[PBEsol] monoclinic Cu₂SnTe₃ (#8): density of states within about 0.4 eV of the Fermi energy = 0.238 states/eV per atom
[AM05] B2 IrAl (#221), lithium dopant on an iridium site (LiIr), 1 in 16: density of states within about 0.4 eV of the Fermi energy = 0.191 states/eV per atom
[rev-vdW-DF2] tetragonal Pt₂PdZn₄ (#139), neutral zinc on the platinum site (ZnPt), 28-atom cell: density of states within about 0.4 eV of the Fermi energy = 0.295 states/eV per atom
[r2SCAN] tetragonal NbSn₂ (#140): density of states within about 0.4 eV of the Fermi energy = 0.554 states/eV per atom
[HSEsol] orthorhombic Ti₄Ni₂P₃ (#38), neutral titanium vacancy (VTi) (site 3 of 3), 36-atom cell: density of states within about 0.4 eV of the Fermi energy = 0.408 states/eV per atom
[HISS] hexagonal Mn₁₀Ge₃Si₃ (#189), neutral manganese vacancy (VMn) (next to 3 Ge, 2 Mn and 3 Si), 32-atom cell: density of states within about 0.4 eV of the Fermi energy = 0.288 states/eV per atom, degree of spin polarisation around EF = -30.59 %, total spin magnetic moment of the cell = 66.29 Bohr magnetons, largest single-site spin moment (m_max) = 3.930 Bohr magnetons
[r2SCAN] monoclinic Zr₂AlFe₇Au₂ (#4), middle pair: density of states within about 0.4 eV of the Fermi energy = 0.678 states/eV per atom, degree of spin polarisation around EF = -33.22 %, total spin magnetic moment of the cell = 31.85 Bohr magnetons, largest single-site spin moment (m_max) = 2.720 Bohr magnetons, pair interaction energy (negative = attractive) = -0.173 eV
[r2SCAN] orthorhombic Ta₃B₄ (#71), oxygen dopant on a boron site (OB) (9-fold site), 1 in 20: density of states within about 0.4 eV of the Fermi energy = 0.252 states/eV per atom
[r2SCAN] β-W, substitutional chromium dopant (CrW) (12-fold site), 1 in 32: density of states within about 0.4 eV of the Fermi energy = 0.397 states/eV per atom
[HSE06+D3(BJ)] HfTaSnSe6 (Cm), neutral Se vacancy (next to 2 Hf and 1 Ta), 27-atom cell: density of states within about 0.4 eV of the Fermi energy = 0.177 states/eV per atom
[PBEsol] CdFeGe2O6 (C2/c): density of states within about 0.4 eV of the Fermi energy = 0.250 states/eV per atom, degree of spin polarisation around EF = -91.36 %, largest single-site spin moment (m_max) = 3.634 Bohr magnetons
[PBEsol] tetragonal MoNi₉Ga₂ (#123), neutral gallium on the molybdenum site (GaMo), 48-atom cell: density of states within about 0.4 eV of the Fermi energy = 0.820 states/eV per atom
[HSE06] ZrV4W (F-43m), neutral W vacancy, 24-atom cell: density of states within about 0.4 eV of the Fermi energy = 0.720 states/eV per atom
[r2SCAN] YZrBi (I4/mmm): density of states within about 0.4 eV of the Fermi energy = 0.910 states/eV per atom
[PBEsol] Ti2NbSi6 (C222), Bi substituting for Si (14-fold site), 1 in 24: density of states within about 0.4 eV of the Fermi energy = 0.320 states/eV per atom
[PBEsol] monoclinic NbVSn₂S₆Se₂ (#8): density of states within about 0.4 eV of the Fermi energy = 0.440 states/eV per atom, degree of spin polarisation around EF = 20.09 %, largest single-site spin moment (m_max) = 0.879 Bohr magnetons, mixing enthalpy with respect to Ima2 VSnS₃Se and Ima2 NbSnS₃Se = 1.864 meV/atom
[HSE06] monoclinic Ba₈AuIn₂ (#12): density of states within about 0.4 eV of the Fermi energy = 0.783 states/eV per atom
[r²SCAN+rVV10] C38-type MnAlGe: density of states within about 0.4 eV of the Fermi energy = 0.341 states/eV per atom, degree of spin polarisation around EF = 34.99 %, largest single-site spin moment (m_max) = 2.600 Bohr magnetons; vs experiment: ordered moment = 1.7 μB (Cu2Sb type, for Mn, M(I) site)
[PBEsol] tetragonal Ta₇Nb (#139), zirconium dopant on a tantalum site (ZrTa) (site 1 of 3), 7.14% Zr: density of states within about 0.4 eV of the Fermi energy = 1.368 states/eV per atom
[r2SCAN] YRhGa (Pnma): density of states within about 0.4 eV of the Fermi energy = 0.574 states/eV per atom
[r2SCAN] orthorhombic RuRh₂NiAl₄ (#38): density of states within about 0.4 eV of the Fermi energy = 0.295 states/eV per atom
[MN15-L] YRh7 (Fm-3m): density of states within about 0.4 eV of the Fermi energy = 0.973 states/eV per atom
[rVV10] monoclinic HfZr₃Se₄Te₄ (#8), antimony dopant on a tellurium site (SbTe) (site 4 of 4), 12.5% Sb: density of states within about 0.4 eV of the Fermi energy = 0.310 states/eV per atom
[r²SCAN+SOC] Cu3AsSe4 (I-42m), Ir substituting for Cu (site 2 of 2), 1 in 12: density of states within about 0.4 eV of the Fermi energy = 0.377 states/eV per atom
[PBEsol] ZrTiMo2Si4 (Pmm2), neutral Ti vacancy, 32-atom cell: density of states within about 0.4 eV of the Fermi energy = 0.711 states/eV per atom
[HSE06] rhombohedral Ni₄Ga₃Ge (#146), neutral germanium on the nickel site (GeNi) (next to 6 Ga, 1 Ge and 6 Ni), 32-atom cell: density of states within about 0.4 eV of the Fermi energy = 0.237 states/eV per atom
[r2SCAN] Ta2WRu9 (P4/mmm): density of states within about 0.4 eV of the Fermi energy = 1.007 states/eV per atom
[PBEsol] tetragonal LaCu₂BiO₂Te₂ (#99), magnesium dopant on a bismuth site (MgBi), 1 in 4: density of states within about 0.4 eV of the Fermi energy = 0.169 states/eV per atom
[PBEsol] tetragonal Co₄Ga₃Al (#123), copper dopant on a cobalt site (CuCo) (next to 4 Al and 4 Ga), 1 in 16: density of states within about 0.4 eV of the Fermi energy = 0.588 states/eV per atom, degree of spin polarisation around EF = 4.76 %, largest single-site spin moment (m_max) = 0.264 Bohr magnetons
[r2SCAN] tetragonal MnFe₃Co (#107), neutral iron vacancy (VFe) (next to 4 Co and 4 Fe), 25-atom cell (remark: doubtful: the cells may be in different spin or electronic states, so their differences needn't come from the stated change): density of states within about 0.4 eV of the Fermi energy = 0.793 states/eV per atom, degree of spin polarisation around EF = -0.39 %, total spin magnetic moment of the cell = 53.91 Bohr magnetons, largest single-site spin moment (m_max) = 2.742 Bohr magnetons
[optB86b-vdW] cubic ZrRhNiIn (#216): density of states within about 0.4 eV of the Fermi energy = 0.795 states/eV per atom
[r²SCAN+rVV10] A15 Cr₃Ge, lead dopant on a germanium site (PbGe), 1 in 8: density of states within about 0.4 eV of the Fermi energy = 0.745 states/eV per atom